Computed values

[DFT-r2SCAN] RhIn2 in P4/mmm, #123: density of states N(E) averaged over approximately E_F ± 0.2 eV = 0.466 states/eV per atom, Fermi velocity averaged over the Fermi surface = 7.448 10⁵ m/s
[DFT-PBEsol] Ba3Sc4O9 in R-3, #148: static dielectric constant ε_0 = 29.6
[PET-OMat-S (machine-learned potential)] LaSH in P6_3/mmc, #194: formation enthalpy = -1.63 eV atom⁻¹
[DFT-PBEsol] Ca2HgCuP2 in P-6m2, #187: formation enthalpy = -0.63 eV atom⁻¹
[DFT-HSE06] Ra2AsI in R-3m, #166: theoretical band gap E_g = 1.94 eV
[DFT-r2SCAN] Zr3Ti3Ge2Si in P-62m, #189: phonon resistivity ρ_ph perpendicular to c at T = 300 K = 80.25 μΩ cm, e-ph resistivity at 300 K (I ∥ c) = 25.45 μΩ cm, e-ph coupling constant = 0.252, electron mean free path at 300 K = 5.736 nm
[HSE06+D3(BJ)] NbTiS3Te in P3m1, #156: lowest optical-branch frequency at the BZ center (negative for an imaginary mode) = 33.49 cm^-1
[optB88-vdW] WRu2Cu in Pmmm, #47: formation enthalpy = 0.10 eV atom⁻¹
[SevenNet-l3i5 (machine-learned potential)] MgLa2GaN in P4/mmm: lowest optical-branch frequency at the BZ center (negative for an imaginary mode) = -49.31 cm^-1
[DFT-r2SCAN] Be2SSe in I-42d, #122, +0.8% [100] uniaxial strain: length of lattice vector c = 10.01 angstrom, ρ = 3.379 g/cm^3, average nearest-neighbor distance = 2.150 angstrom, shortest Be nearest-neighbour distance = 2.124 angstrom, d_max from Be to its first coordination shell = 2.230 angstrom, average lateral strain = -0.220 %
[rev-vdW-DF2] In2SeCl4 in I4/mmm: volume = 30.8 A^3/atom
[DFT-PBEsol] LaPt2Al3 in P6/mmm, #191: volume = 18.3 A^3/atom
[HISS] InGa5B2Sb8 in R3m, #160, -2% [11-20] uniaxial strain: E(ε) − E(0) = 3.053 meV per atom, applied uniaxial stress (σ > 0 for tension) = -2.021 GPa
[DFT-r2SCAN] TiNb3C2P2 in P3m1, #156: formation enthalpy = -1.01 eV atom⁻¹
[AM05] sodium peroxide (NaO) in P6_3/mmc, #194, at 4.5 GPa: lowest optical-branch frequency at the BZ center (negative for an imaginary mode) = 117.2 cm^-1, average high-frequency dielectric constant = 2.652, long-wavelength refractive index n_∞ averaged over polarisation directions = 1.628, linear birefringence (e-ray index minus o-ray index) = 0.203
[DFT-PBEsol] AgZn3InS5 in P1, #1, at 3 GPa (remark: without LO-TO splitting): highest phonon wavenumber at q = 0 (without LO–TO splitting) = 362 cm^-1
[DFT-HSE06] K2PBr5 in I4mm, #107 (remark: doubtful): directional harmonic mean hole mass ⟨1/m_h*⟩⁻¹ = 1.659 m0
[HSE06+D3] ScInS3 in P2_1/m, #11, uniaxial strain ∥ [010]: +1.5%, transverse dimensions constant: average nearest-neighbor distance = 2.464 angstrom, shortest In nearest-neighbour distance = 2.386 angstrom, d_max from In to its first coordination shell = 2.574 angstrom
[DFT-r2SCAN] Sc2Nb2SnGe in Imma, #74: formation enthalpy = -0.59 eV atom⁻¹
[optB86b-vdW] YScSe2 in R3m, #160: volume = 22.0 A^3/atom
[DFT-HSE06] Cd2GaPN4 in Pmn21: volume = 12.3 A^3/atom
[DFT-r2SCAN] CV2 in P-3m1, +2.4% uniaxial strain along [11-20]: density of states N(E) averaged over approximately E_F ± 0.2 eV = 0.467 states/eV per atom, Fermi velocity averaged over the Fermi surface = 3.607 10⁵ m/s, E(ε) − E(0) = 3.161 meV per atom, applied uniaxial stress (σ > 0 for tension) = 3.213 GPa
[SCAN] Mg2AsH in R-3m, #166: electron band mass = 0.39 m0
[DFT-PBEsol] Ca2PBr in R-3m, #166: static dielectric constant ε_0 = 12.9